Calculated properties

| Crystal | Space group | Functional | Result | lab value |
|---|---|---|---|---|
| ordered Hf0.5Ti0.5Os | Fm-3m, No. 225 | r²SCAN | formation energy per atom -0.74 eV per atom | - |
| TaC(10-18) | P6_3/mmc, No. 194 | r²SCAN | γ_surf 2.65 J m-2 | TaC (phase not stated): mean surface energy = 1.29 J/m² (1373 K) |
| Mg4Pd3Cu(110) | Im-3m, No. 229 | r²SCAN | γ_surf 1.16 J m-2 | - |
| CaLa2Al2O7 | I4/mmm | HSE | computed minimum direct band gap 4.72 eV; computed Eg (with SOC) 4.30 eV; mass density 5.70 g/cm^3; decomposition energy (negative if stable) 46 meV atom⁻¹ | - |